Simulation summary

- TaSiCSn (Pmm2): PET-OMat-S (machine-learned potential) (remark: without LO-TO splitting) top optical phonon 807 cm-1
- BaSr2Pb3O9 (P4/mmm), on the lattice of BaSr2Ti3O9: r2SCAN mean distance to the nearest neighbour 2.128 Å, mean distance from the Pb site to its 6 nearest neighbours 1.972 Å
- Se (Pmma), +2.4% biaxial strain in the (100) plane, other dimensions held: LDA calculated band gap 0.0 eV; vs expt.: unstrained Se (P3121): band gap = 1.8 eV (0 K)
- BaSrZr2O6 (barium strontium zirconium oxide) (P4/mmm): PBE energy of formation -3.3 eV/atom
- Nb2AsP (Imm2): WC calculated band gap 0.0 eV
- HfSSe (P6_3mc): PBEsol (remark: doubtful: it includes the strain energy of another functional's geometry) energy of formation -1.4 eV/atom
- Cs4GaNbBr12 (R-3m): PBE calculated smallest direct gap 0.369 eV
- SnWO5 (tin tungsten oxide) (Pmc2_1), +2% biaxial strain in the (100) plane: PBE volume 17 Å³/atom
- GaAl3As4 (Amm2), -1.5% uniaxial strain along [100]: PBEsol longest distance from Ga to its first shell of neighbours 2.455 Å, mean transverse strain 0.376 %
- HfO2 (P42/nmc), at 9 GPa: LDA lattice constant a 3.492 Å, lattice constant c 4.992 Å, density 11.48 g/cm³, mean distance to the nearest neighbour 2.049 Å, shortest distance from O to its first shell of neighbours 2.049 Å, longest distance from O to its first shell of neighbours 2.496 Å; vs expt.: HfO2 (phase not stated) at ambient pressure: density = 10.108 g/cm³ (X-ray diffraction)
- nantokite (copper(I) chloride): PBE+U hole mass (harmonic mean over directions) 0.930 m_e; vs expt.: hole mass = 2 m_e (from emission band temperature shift, exciton-electron collision emission)
- LaCuOTe (lanthanum copper oxytelluride) (P4/nmm), +2.25% shear strain between [110] and [001]: PBE mean electron mass 0.50 m_e